Ag4CuCl5 (space group R3m) (+2.4% biaxial strain in the (0001) plane) was studied in GGA-PBEsol, where its computed lowest direct band-gap energy E_dir equals 0.290 eV. Within GFN1-xTB (tight binding), SSeW (space group Cm) (remark: doubtful: it relaxed to a cell whose proportions differ from the given one's by over 8%) is found to have a mean atomic volume of 17.7 Å³/atom.